Computed values

compound; symmetry; case; functional; remark; ΔE_sub [eV]
W2MoSe2Te4; P-6m2; Nb dopant on a Mo site (NbMo), 1 in 4; TM; doubtful: it includes the strain energy of another functional's geometry; -0.9